First-principles data

The reaction O-Ru(C5H5)* + H2 → O-RuH* + CpH (co-reactant's ligand exchange; following O-H* + RuCp2 → O-Ru(C5H5)* + CpH; the grafted Ru is bonded to one O and one OH of the surface) on α-cristobalite SiO2(101) with 4.9 Q3 silanols (single Si-OH) per nm² (lateral cell area of 1.63 nm²) was studied in ωB97M-V//r²SCAN+rVV10 (remark: r2SCAN+rVV10 missed its lab check on barriers; a spin crossing wasn't calculated), where its surface reaction barrier from the adsorbed reactant, E_act equals 1.53 eV, its TS energy vs. separated reactants equals 1.15 eV, its reverse barrier from the adsorbed products equals 0.79 eV and its energetic span of the reaction path, desorption included (largest rise from any state to a later one) equals 3.22 eV.
The reaction Si2H6(g) + H* → SiH3* + SiH4(g) (exchange with a surface group; the molecule's Si atom gives one of its own H atoms to the leaving group, and takes the surface's) at a surface Si atom on hydrogen-passivated silicon (001) 2×1 surface at −1.5% strain parallel to the surface (lateral cell area of 2.29 nm²) was studied in HSE06-D3(BJ)//r²SCAN+rVV10 (remark: not checked against measurements), where its surface reaction barrier from the adsorbed reactant, E_act equals 1.86 eV, its TS energy vs. separated reactants equals 1.35 eV, its reverse barrier from the adsorbed products equals 1.95 eV and its energetic span of the reaction path, desorption included (largest rise from any state to a later one) equals 1.86 eV.
The etch step (*N)3Si(NH2) + HF(g) + H2O(g) → (*N)2SiF(NH2) + *NH + H2O(g) (HF breaking the Si-N back bond, with H2O as the proton's relay) on amorphous Si3N4 slab bearing 4.3 NH2 and 4.3 NH per square nanometer of surface (reacting Si initially has N nearest neighbors at 1.72, 1.75, 1.77 and 1.77 Å and loses its bond to the one at 1.77 Å, 1.16 nm² cell) was studied in HSE06-D3(BJ)//r²SCAN+rVV10 with a ωB97M-V cluster correction (remark: r2SCAN+rVV10 missed its lab check on barriers; a lower path may exist; its edge-sharing tetrahedra may be unusually reactive; one patch of a glass that a learned potential made; one site of one small amorphous model; the surface is metastable, as it has a lower form), where its E(TS) − E(adsorbed reactants) equals 1.64 eV, its ETS (relative to separated reactants) equals 0.43 eV and its reverse barrier from the adsorbed products equals 2.00 eV.
Within ωB97M-V//r²SCAN+rVV10 with a CCSD(T) cluster correction, the reaction Ge2H6(g) + H* → GeH3* + GeH4(g) (exchange with a surface group; the molecule's Ge atom gives one of its own H atoms to the leaving group, and takes the surface's) at a surface Ge atom next to Ge on H-covered Si(001)-2×1 (lateral cell area of 2.36 nm²) (remark: not checked against measurements) is found to have a surface reaction barrier from the adsorbed reactant, E_act of 1.82 eV, a TS energy vs. separated reactants of 1.34 eV, a reverse barrier from the adsorbed products of 1.94 eV and an energetic span of the reaction path, desorption included (largest rise from any state to a later one) of 1.82 eV.